DFT results

compound, case, method, remark, Si 2p CLS vs. the mean BE inside defect-free 4H-SiC [eV], "Si 2p ΔBE (initial-state part, ref. mean BE inside 4H-SiC without the defect) [eV]"
SiO2 film on (11-20)-oriented 4H-SiC, "Si atom (bonded to 2 O at 1.76 to 1.79 Å, 1 C at 1.81 Å and 1 Si at 2.31 Å; 2.6 Å from the defect's centre; 0.8 Å into the amorphous SiO2 from the interface) at Si on C's site (charge +2; 0.3 Å into the 4H-SiC from the interface) in a stack", PBEsol ΔSCF on HSE06 geometries, atoms' shifts narrowly missed their lab check; one small model of the interface; includes a wider rearrangement of the stack; atoms move off their sites; the frozen core made Si's shifts 12% too large in test molecules; includes this model's interface dipole; not converged with the cell's size, 1.96, 1.64